Calculated properties

r2SCAN + SOC run on Bi₂Sr₄S (Cmce, orthorhombic), electrons (remark: The undoped crystal's own electrons and holes change the coefficient by 10 μV/K or more up to 10¹⁸ per cm³ at 900 K, and the second set's often at heavier doping and lower temperature too. Those values hang on the gap, and on giving electrons and holes the same relaxation time. r2SCAN usually makes a gap too narrow. HSE06 gives these bands a gap of 0.62 eV) finished: 600 K Seebeck coefficient when doped to 1e+18 carriers per cubic centimeter = -337 uV/K, 600 K Seebeck coefficient when doped to 1e+19 carriers per cubic centimeter = -166 uV/K, 600 K Seebeck coefficient when doped to 1e+20 carriers per cubic centimeter = -89 uV/K
DFT-HSE06 run on ErKS₂ (R-3m, rhombohedral), electrons finished: 600 K Seebeck coefficient when doped to 1e+18 carriers per cubic centimeter = -621 uV/K, 600 K Seebeck coefficient when doped to 1e+19 carriers per cubic centimeter = -424 uV/K, 600 K Seebeck coefficient when doped to 1e+20 carriers per cubic centimeter = -232 uV/K, 600 K Seebeck coefficient when doped to 1e+21 carriers per cubic centimeter = -81 uV/K
r2SCAN + SOC run on RbAuBr3 (C2/m), holes (remark: The undoped crystal's own electrons and holes change the coefficient by 10 μV/K or more up to 10¹⁹ per cm³ at 600 K and up to 10²⁰ at 900 K, and the second set's often at heavier doping and lower temperature too. Those values, of which some even have their sign reversed, hang on the gap, and on giving electrons and holes the same relaxation time. r2SCAN usually makes a gap too narrow. HSE06 gives these bands a gap of 0.76 eV) finished: 600 K Seebeck coefficient when doped to 1e+18 carriers per cubic centimeter = 41 uV/K, 600 K Seebeck coefficient when doped to 1e+19 carriers per cubic centimeter = 369 uV/K, 600 K Seebeck coefficient when doped to 1e+20 carriers per cubic centimeter = 219 uV/K, 600 K Seebeck coefficient when doped to 1e+21 carriers per cubic centimeter = 64 uV/K
r2SCAN + SOC run on AgCuS (Pnma), holes (remark: The undoped crystal's own electrons and holes change the coefficient by 10 μV/K or more up to 10¹⁸ per cm³ at 600 K and up to 10¹⁹ at 900 K, and the second set's often at heavier doping and lower temperature too. Those values, of which some even have their sign reversed, hang on the gap, and on giving electrons and holes the same relaxation time. r2SCAN usually makes a gap too narrow. HSE06 gives these bands a gap of 1.23 eV) finished: 600 K Seebeck coefficient when doped to 1e+18 carriers per cubic centimeter = 560 uV/K, 600 K Seebeck coefficient when doped to 1e+19 carriers per cubic centimeter = 441 uV/K, 600 K Seebeck coefficient when doped to 1e+20 carriers per cubic centimeter = 256 uV/K, 600 K Seebeck coefficient when doped to 1e+21 carriers per cubic centimeter = 116 uV/K
HSE06 + SOC run on Ir₃Ge₇ (Im-3m, cubic), holes finished: 600 K Seebeck coefficient when doped to 1e+18 carriers per cubic centimeter = 50 uV/K, 600 K Seebeck coefficient when doped to 1e+19 carriers per cubic centimeter = 51 uV/K, 600 K Seebeck coefficient when doped to 1e+20 carriers per cubic centimeter = 57 uV/K, 600 K Seebeck coefficient when doped to 1e+21 carriers per cubic centimeter = 47 uV/K
r2SCAN + SOC run on In₈Ba₈O₁₉ (Cm, monoclinic), holes (remark: The holes are so heavy that they may hop rather than move in bands, which the calculation assumes) finished: 600 K Seebeck coefficient when doped to 1e+18 carriers per cubic centimeter = 756 uV/K, 600 K Seebeck coefficient when doped to 1e+19 carriers per cubic centimeter = 558 uV/K, 600 K Seebeck coefficient when doped to 1e+20 carriers per cubic centimeter = 360 uV/K, 600 K Seebeck coefficient when doped to 1e+21 carriers per cubic centimeter = 170 uV/K
r2SCAN + SOC run on YSeS (Immm, orthorhombic), holes (remark: The undoped crystal's own electrons and holes change the coefficient by 10 μV/K or more up to 10¹⁸ per cm³ at 600 K and up to 10²⁰ at 900 K, and the second set's often at heavier doping and lower temperature too. Those values, of which some even have their sign reversed, hang on the gap, and on giving electrons and holes the same relaxation time. r2SCAN usually makes a gap too narrow. HSE06 gives these bands a gap of 1.24 eV) finished: 600 K Seebeck coefficient when doped to 1e+18 carriers per cubic centimeter = 258 uV/K, 600 K Seebeck coefficient when doped to 1e+19 carriers per cubic centimeter = 484 uV/K, 600 K Seebeck coefficient when doped to 1e+20 carriers per cubic centimeter = 296 uV/K, 600 K Seebeck coefficient when doped to 1e+21 carriers per cubic centimeter = 113 uV/K
HSE06 + SOC run on Au₂O₇Se₂ (Pba2, orthorhombic), electrons finished: 600 K Seebeck coefficient when doped to 1e+18 carriers per cubic centimeter = -602 uV/K, 600 K Seebeck coefficient when doped to 1e+19 carriers per cubic centimeter = -405 uV/K, 600 K Seebeck coefficient when doped to 1e+20 carriers per cubic centimeter = -217 uV/K, 600 K Seebeck coefficient when doped to 1e+21 carriers per cubic centimeter = -80 uV/K
HSE06 + SOC run on InYBa₂S₅ (Cmc2₁, orthorhombic), electrons finished: 600 K Seebeck coefficient when doped to 1e+18 carriers per cubic centimeter = -463 uV/K, 600 K Seebeck coefficient when doped to 1e+19 carriers per cubic centimeter = -271 uV/K, 600 K Seebeck coefficient when doped to 1e+20 carriers per cubic centimeter = -121 uV/K
HSE06 + SOC run on Na₂H₄Te₂O₇ (P-1, triclinic), holes finished: 600 K Seebeck coefficient when doped to 1e+18 carriers per cubic centimeter = 762 uV/K, 600 K Seebeck coefficient when doped to 1e+19 carriers per cubic centimeter = 564 uV/K, 600 K Seebeck coefficient when doped to 1e+20 carriers per cubic centimeter = 365 uV/K, 600 K Seebeck coefficient when doped to 1e+21 carriers per cubic centimeter = 166 uV/K
r2SCAN + SOC run on cesium persulfate (P2₁/c, monoclinic), holes (remark: The holes are so heavy that they may hop rather than move in bands, which the calculation assumes) finished: 600 K Seebeck coefficient when doped to 1e+18 carriers per cubic centimeter = 863 uV/K, 600 K Seebeck coefficient when doped to 1e+19 carriers per cubic centimeter = 664 uV/K, 600 K Seebeck coefficient when doped to 1e+20 carriers per cubic centimeter = 466 uV/K, 600 K Seebeck coefficient when doped to 1e+21 carriers per cubic centimeter = 269 uV/K
r2SCAN + SOC run on Ag2CdSnTe2Se2 (Fmm2), electrons (remark: The undoped crystal's own electrons and holes change the coefficient by 10 μV/K or more up to 10¹⁸ per cm³ at 300 K, up to 10¹⁹ at 600 K and up to 10¹⁹ at 900 K, and the second set's often at heavier doping and lower temperature too. Those values hang on the gap, and on giving electrons and holes the same relaxation time. r2SCAN usually makes a gap too narrow. HSE06 gives these bands a gap of 0.35 eV) finished: 600 K Seebeck coefficient when doped to 1e+18 carriers per cubic centimeter = -44 uV/K, 600 K Seebeck coefficient when doped to 1e+19 carriers per cubic centimeter = -101 uV/K, 600 K Seebeck coefficient when doped to 1e+20 carriers per cubic centimeter = -85 uV/K
HSE06 + SOC run on KSbP₂S₆ (P2₁, monoclinic), holes finished: 600 K Seebeck coefficient when doped to 1e+18 carriers per cubic centimeter = 721 uV/K, 600 K Seebeck coefficient when doped to 1e+19 carriers per cubic centimeter = 523 uV/K, 600 K Seebeck coefficient when doped to 1e+20 carriers per cubic centimeter = 329 uV/K, 600 K Seebeck coefficient when doped to 1e+21 carriers per cubic centimeter = 158 uV/K
r2SCAN + SOC run on BiSnSr₂P (P2₁/m, monoclinic), electrons (remark: The undoped crystal's own electrons and holes change the coefficient by 10 μV/K or more up to 10¹⁸ per cm³ at 600 K and up to 10¹⁹ at 900 K, and the second set's often at heavier doping and lower temperature too. Those values hang on the gap, and on giving electrons and holes the same relaxation time. r2SCAN usually makes a gap too narrow. HSE06 gives these bands a gap of 0.40 eV) finished: 600 K Seebeck coefficient when doped to 1e+18 carriers per cubic centimeter = -273 uV/K, 600 K Seebeck coefficient when doped to 1e+19 carriers per cubic centimeter = -208 uV/K, 600 K Seebeck coefficient when doped to 1e+20 carriers per cubic centimeter = -83 uV/K
r2SCAN + SOC run on VAgRb₂S₄ (Fddd, orthorhombic), electrons (remark: The undoped crystal's own electrons and holes change the coefficient by 10 μV/K or more up to 10¹⁸ per cm³ at 900 K, and the second set's often at heavier doping and lower temperature too. Those values hang on the gap, and on giving electrons and holes the same relaxation time. r2SCAN usually makes a gap too narrow. HSE06 gives these bands a gap of 2.36 eV; The electrons are so heavy that they may hop rather than move in bands, which the calculation assumes) finished: 600 K Seebeck coefficient when doped to 1e+18 carriers per cubic centimeter = -800 uV/K, 600 K Seebeck coefficient when doped to 1e+19 carriers per cubic centimeter = -602 uV/K, 600 K Seebeck coefficient when doped to 1e+20 carriers per cubic centimeter = -405 uV/K, 600 K Seebeck coefficient when doped to 1e+21 carriers per cubic centimeter = -213 uV/K
r2SCAN + SOC run on VCuRb₂S₄ (Fddd, orthorhombic), electrons (remark: The undoped crystal's own electrons and holes change the coefficient by 10 μV/K or more up to 10¹⁸ per cm³ at 900 K, and the second set's often at heavier doping and lower temperature too. Those values hang on the gap, and on giving electrons and holes the same relaxation time. r2SCAN usually makes a gap too narrow. HSE06 gives these bands a gap of 2.32 eV) finished: 600 K Seebeck coefficient when doped to 1e+18 carriers per cubic centimeter = -756 uV/K, 600 K Seebeck coefficient when doped to 1e+19 carriers per cubic centimeter = -557 uV/K, 600 K Seebeck coefficient when doped to 1e+20 carriers per cubic centimeter = -359 uV/K, 600 K Seebeck coefficient when doped to 1e+21 carriers per cubic centimeter = -166 uV/K
HSE06 + SOC run on AlZn₂CuS₄ (I-42m, tetragonal), holes finished: 600 K Seebeck coefficient when doped to 1e+18 carriers per cubic centimeter = 712 uV/K, 600 K Seebeck coefficient when doped to 1e+19 carriers per cubic centimeter = 514 uV/K, 600 K Seebeck coefficient when doped to 1e+20 carriers per cubic centimeter = 324 uV/K, 600 K Seebeck coefficient when doped to 1e+21 carriers per cubic centimeter = 160 uV/K
r2SCAN + SOC run on NaSb (P2₁/c, monoclinic), holes (remark: The undoped crystal's own electrons and holes change the coefficient by 10 μV/K or more up to 10¹⁸ per cm³ at 600 K and up to 10¹⁹ at 900 K, and the second set's often at heavier doping and lower temperature too. Those values, of which some even have their sign reversed, hang on the gap, and on giving electrons and holes the same relaxation time. r2SCAN usually makes a gap too narrow. HSE06 gives these bands a gap of 0.89 eV) finished: 600 K Seebeck coefficient when doped to 1e+18 carriers per cubic centimeter = 626 uV/K, 600 K Seebeck coefficient when doped to 1e+19 carriers per cubic centimeter = 473 uV/K, 600 K Seebeck coefficient when doped to 1e+20 carriers per cubic centimeter = 280 uV/K, 600 K Seebeck coefficient when doped to 1e+21 carriers per cubic centimeter = 103 uV/K
r2SCAN + SOC run on Cs₂Mg(H₂P₂O₇)₂·2H₂O (P-1, triclinic), holes (remark: The holes are so heavy that they may hop rather than move in bands, which the calculation assumes) finished: 600 K Seebeck coefficient when doped to 1e+18 carriers per cubic centimeter = 808 uV/K, 600 K Seebeck coefficient when doped to 1e+19 carriers per cubic centimeter = 610 uV/K, 600 K Seebeck coefficient when doped to 1e+20 carriers per cubic centimeter = 411 uV/K, 600 K Seebeck coefficient when doped to 1e+21 carriers per cubic centimeter = 209 uV/K
r2SCAN + SOC run on AgTaWO6 (R3), holes finished: 600 K Seebeck coefficient when doped to 1e+18 carriers per cubic centimeter = 812 uV/K, 600 K Seebeck coefficient when doped to 1e+19 carriers per cubic centimeter = 614 uV/K, 600 K Seebeck coefficient when doped to 1e+20 carriers per cubic centimeter = 415 uV/K, 600 K Seebeck coefficient when doped to 1e+21 carriers per cubic centimeter = 216 uV/K
r2SCAN + SOC run on HfCaSiO₅ (C2/c, monoclinic), electrons finished: 600 K Seebeck coefficient when doped to 1e+18 carriers per cubic centimeter = -597 uV/K, 600 K Seebeck coefficient when doped to 1e+19 carriers per cubic centimeter = -400 uV/K, 600 K Seebeck coefficient when doped to 1e+20 carriers per cubic centimeter = -216 uV/K, 600 K Seebeck coefficient when doped to 1e+21 carriers per cubic centimeter = -86 uV/K
r2SCAN + SOC run on BaAsSe₂ (C2, monoclinic), electrons finished: 600 K Seebeck coefficient when doped to 1e+18 carriers per cubic centimeter = -560 uV/K, 600 K Seebeck coefficient when doped to 1e+19 carriers per cubic centimeter = -363 uV/K, 600 K Seebeck coefficient when doped to 1e+20 carriers per cubic centimeter = -180 uV/K, 600 K Seebeck coefficient when doped to 1e+21 carriers per cubic centimeter = -61 uV/K
HSE06 + SOC run on GaBaSbO₅ (C2/c, monoclinic), electrons finished: 600 K Seebeck coefficient when doped to 1e+18 carriers per cubic centimeter = -444 uV/K, 600 K Seebeck coefficient when doped to 1e+19 carriers per cubic centimeter = -251 uV/K, 600 K Seebeck coefficient when doped to 1e+20 carriers per cubic centimeter = -92 uV/K
r2SCAN + SOC run on N-Nb2O5 (C2/m), electrons finished: 600 K Seebeck coefficient when doped to 1e+18 carriers per cubic centimeter = -546 uV/K, 600 K Seebeck coefficient when doped to 1e+19 carriers per cubic centimeter = -349 uV/K, 600 K Seebeck coefficient when doped to 1e+20 carriers per cubic centimeter = -161 uV/K, 600 K Seebeck coefficient when doped to 1e+21 carriers per cubic centimeter = -29 uV/K
r2SCAN + SOC run on α-potassium bifluoride (I4/mcm, tetragonal), electrons finished: 600 K Seebeck coefficient when doped to 1e+18 carriers per cubic centimeter = -512 uV/K, 600 K Seebeck coefficient when doped to 1e+19 carriers per cubic centimeter = -316 uV/K, 600 K Seebeck coefficient when doped to 1e+20 carriers per cubic centimeter = -137 uV/K
DFT-HSE06 run on scheelite-type neodymium arsenate, electrons finished: 600 K Seebeck coefficient when doped to 1e+18 carriers per cubic centimeter = -689 uV/K, 600 K Seebeck coefficient when doped to 1e+19 carriers per cubic centimeter = -492 uV/K, 600 K Seebeck coefficient when doped to 1e+20 carriers per cubic centimeter = -308 uV/K, 600 K Seebeck coefficient when doped to 1e+21 carriers per cubic centimeter = -145 uV/K
HSE06 + SOC run on TlSe-type InGaTe2 (I4/mcm), electrons finished: 600 K Seebeck coefficient when doped to 1e+18 carriers per cubic centimeter = 21 uV/K, 600 K Seebeck coefficient when doped to 1e+19 carriers per cubic centimeter = -15 uV/K, 600 K Seebeck coefficient when doped to 1e+20 carriers per cubic centimeter = -144 uV/K, 600 K Seebeck coefficient when doped to 1e+21 carriers per cubic centimeter = -43 uV/K
HSE06 + SOC run on CaGa2S4 (Cccm), holes finished: 600 K Seebeck coefficient when doped to 1e+18 carriers per cubic centimeter = 684 uV/K, 600 K Seebeck coefficient when doped to 1e+19 carriers per cubic centimeter = 486 uV/K, 600 K Seebeck coefficient when doped to 1e+20 carriers per cubic centimeter = 290 uV/K, 600 K Seebeck coefficient when doped to 1e+21 carriers per cubic centimeter = 112 uV/K
r2SCAN + SOC run on barium carbonate (R3m, rhombohedral), electrons finished: 600 K Seebeck coefficient when doped to 1e+18 carriers per cubic centimeter = -645 uV/K, 600 K Seebeck coefficient when doped to 1e+19 carriers per cubic centimeter = -447 uV/K, 600 K Seebeck coefficient when doped to 1e+20 carriers per cubic centimeter = -254 uV/K, 600 K Seebeck coefficient when doped to 1e+21 carriers per cubic centimeter = -98 uV/K
HSE06 + SOC run on Al₁₄Mg₃O₂₄ (Cm, monoclinic), electrons finished: 600 K Seebeck coefficient when doped to 1e+18 carriers per cubic centimeter = -463 uV/K, 600 K Seebeck coefficient when doped to 1e+19 carriers per cubic centimeter = -269 uV/K, 600 K Seebeck coefficient when doped to 1e+20 carriers per cubic centimeter = -103 uV/K
r2SCAN + SOC run on AlGaSe₃ (Cc, monoclinic), electrons finished: 600 K Seebeck coefficient when doped to 1e+18 carriers per cubic centimeter = -539 uV/K, 600 K Seebeck coefficient when doped to 1e+19 carriers per cubic centimeter = -343 uV/K, 600 K Seebeck coefficient when doped to 1e+20 carriers per cubic centimeter = -165 uV/K, 600 K Seebeck coefficient when doped to 1e+21 carriers per cubic centimeter = -51 uV/K
r2SCAN + SOC run on yttrium fluorosulfide (P6₃/mmc, hexagonal), holes finished: 600 K Seebeck coefficient when doped to 1e+18 carriers per cubic centimeter = 636 uV/K, 600 K Seebeck coefficient when doped to 1e+19 carriers per cubic centimeter = 438 uV/K, 600 K Seebeck coefficient when doped to 1e+20 carriers per cubic centimeter = 251 uV/K, 600 K Seebeck coefficient when doped to 1e+21 carriers per cubic centimeter = 87 uV/K